crystal	symmetry	system	functional	remark	result
YScSiS	Cmcm, orthorhombic	-	GGA-PBEsol	-	calculated energy gap 0.0 eV
Bi4Cu8O4S7	I-4m2, tetragonal	-	r2SCAN+rVV10	-	B_0 97 GPa
Ba2Au3Zn	P6/mmm, hexagonal	-	r2SCAN meta-GGA	-	modulus of rigidity (G) 15 GPa; Young's modulus 41 GPa
Ag16BiAl7B8Se32	P-4, tetragonal	-	HSEsol	-	net spin moment 0.0 μB/atom
LiSc2(SH)S3	Pm, monoclinic	-	r2SCAN meta-GGA	-	net spin moment 0.0 μB/atom
Ni4Al7Se2	P-3m1	(0001) surface	r2SCAN meta-GGA	-	surface energy 0.0 J/m²
GaNb3O6	P6322, hexagonal	-	r2SCAN meta-GGA	-	D_calc 6.49 g/cm^3; atomization energy per atom 6.32 eV/atom
Ta2ReAu (001)	P4/nmm, tetragonal	slab: large	r2SCAN meta-GGA	-	CH3 adsorption energy (r2SCAN) 0.83 eV
Mo3Sb	Pm-3n	-	r2SCAN meta-GGA	-	B_0 235 GPa
ordered CuIn0.25Ga2.75As2S2	P-4m2, tetragonal	-	HSE06 with spin-orbit coupling	-	difference between the direct and fundamental band gaps (HSE06+SOC) 0.00 eV; HSE06 band gap reduction due to spin-orbit coupling 0.05 eV
Sc7SiS5	Cmcm, orthorhombic	-	r2SCAN meta-GGA	-	ΔE_f -1.8 eV/atom
Zr4Ti7SbO24	P1, triclinic	-	r2SCAN meta-GGA	-	calculated energy gap 1.3 eV
BaNdGaO4	P212121	-	r2SCAN+U	4f levels left out	calculated direct gap E_g^dir 4.54 eV
BiIn3Te2	I4/mmm	-	r2SCAN+rVV10	-	ΔE_f -0.3 eV/atom
Cs2Sc4O7 (001)	C2/m, monoclinic	-	r2SCAN+rVV10	-	surface energy 0.3 J/m²
Ti3Mo4	R-3m, rhombohedral	-	r2SCAN meta-GGA	-	modulus of rigidity (G) 40 GPa; Young's modulus 113 GPa
MnGa14SiAs16	Cm, monoclinic	-	HSE06 hybrid DFT	-	calculated energy gap 1.2 eV
CsZr14Ga4Si8Sb2	Immm, orthorhombic	-	r2SCAN meta-GGA	-	D_calc 6.15 g/cm^3; energy relative to competing phases 8 meV/atom; atomization energy per atom 5.51 eV/atom; D(E_F) 0.38 per eV per atom
NpHO	R-3m, rhombohedral	-	HSE06 hybrid DFT	-	calculated direct gap E_g^dir 1.92 eV
ZnMn3TeO10	P42nm, tetragonal	-	r2SCAN+U	-	site magnetic moment (max.) 2.60 μB; J_s 0.00 T; energy of the lowest non-ferromagnetic order relative to the ferromagnetic state -30.5 meV per magnetic atom
CaYPd6B	R-3m, rhombohedral	-	r2SCAN meta-GGA	-	mean atomic volume 16 Å3/atom
CaReO4	I41/a, tetragonal	-	r2SCAN meta-GGA	-	net spin moment 0.0 μB/atom
YRh3 (11-20)	P63/mmc, hexagonal	-	r2SCAN meta-GGA	-	surface energy 2.0 J/m²
Y7NiPd2H	Cmc21, orthorhombic	-	r2SCAN meta-GGA	-	D_calc 5.58 g/cm^3; atomization energy per atom 4.48 eV/atom; D(E_F) 1.066 per eV per atom
TcGe2	I4/mmm, tetragonal	-	r2SCAN meta-GGA	-	ΔE_f 0.0 eV/atom
Ce3Sc4N8	R-3m, rhombohedral	-	r2SCAN meta-GGA	-	mean atomic volume 14 Å3/atom
CuPt14TcO16	P-1, triclinic	-	r2SCAN meta-GGA	the magnetic order is undecided	site magnetic moment (max.) 2.07 μB; J_s 0.11 T; energy of the lowest non-ferromagnetic order relative to the ferromagnetic state -12 meV per magnetic atom
Na2AgTiCl6	P-31c, trigonal	neutral silver vacancy, silver-rich environment	r2SCAN meta-GGA	-	formation energy -0.1 eV
CuScS2 (01-13)	P3m1, trigonal	-	r2SCAN+rVV10	-	surface energy 0.8 J/m²
NiAs-type vanadium monotelluride	-	-	r2SCAN+rVV10	-	site magnetic moment (max.) 2.51 μB; J_s 0.00 T; energy of the lowest non-ferromagnetic order relative to the ferromagnetic state -164 meV per magnetic atom
Cu4Se3 (10-10)	P63/m, hexagonal	-	r2SCAN meta-GGA	-	surface energy 0.3 J/m²
LiZn8GaSe2S8	P21	-	r2SCAN+rVV10	-	ΔE_f -1.0 eV/atom